Calculated properties

Q: What does r2SCAN on r2SCAN+rVV10 geometries give for a surface Al atom (bonded to 3 O, and to I of the adsorbate; 0.5 Å above the adsorbate-free surface's top heavy atom) beside reacted TiI4 (split into I3Ti (on Al and O) and I (on Al)) on clean (0001)-oriented α-Al2O3 surface (coverage 0.73 per nm²) (remark: other products may be lower)?
A: The Bader charge of Al (ground state) is 2.44 e and the Bader charge of Al (with the core hole, counting its charge) is 2.63 e.

Task: estimate the r2SCAN on r2SCAN+rVV10 geometries result for a surface Al atom (bonded to 3 N, and to O of the adsorbate; 0.1 Å above the adsorbate-free surface's top heavy atom) beside the adsorbed product of the step MoO2Cl2 → MoO2Cl* + Cl* on clean (10-10) surface of AlN (coverage 1.08 per nm²) (remark: the product may have lower forms).
Answer: Bader charge of Al (ground state) 2.43 e and Bader charge of Al (with the core hole, counting its charge) 2.76 e